DFT results

wurtsalt ZnZrN2 (P3m1) (element: Zn) was studied in r²SCAN, harmonic, where its one-dimensional root-mean-square displacement of zinc at 298 K from r2SCAN equals 0.084 angstrom.

ZnPt₃O₆ (Cmmm) (element: Zn) was studied in r²SCAN, harmonic, where its one-dimensional root-mean-square displacement of zinc at 298 K from r2SCAN equals 0.091 angstrom.

Within r²SCAN, harmonic, Ho₄PdZn₃ (P4/mmm) is found to have a one-dimensional root-mean-square displacement of zinc at 298 K from r2SCAN of 0.116 angstrom.

Sr₄AuZn₃ (Pmm2) was studied in r²SCAN, harmonic, where its one-dimensional root-mean-square displacement of zinc at 298 K from r2SCAN equals 0.138 angstrom.